substrate-free Hf0.5Zr0.5O2 film with a thickness of 8 cation layers, cut parallel to the (011) plane of the polar Pca21 crystal, polar axis c, Hf and Zr in alternate planes, at -3% biaxial strain, with 1 × (OH⁻ added on the positive face and H⁺ added on the negative face) per 35 Å² cell | r2SCAN+rVV10 (remark: not checked against measurements) | mean cation Bader charge in cation layer 1 (counted from the polarization's positive face) 2.61 e | mean cation Bader charge in cation layer 2 (counted from the polarization's positive face) 2.64 e | mean cation Bader charge in cation layer 3 (counted from the polarization's positive face) 2.66 e | mean cation Bader charge in cation layer 4 (counted from the polarization's positive face) 2.66 e | mean cation Bader charge in cation layer 5 (counted from the polarization's positive face) 2.66 e | mean cation Bader charge in cation layer 6 (counted from the polarization's positive face) 2.66 e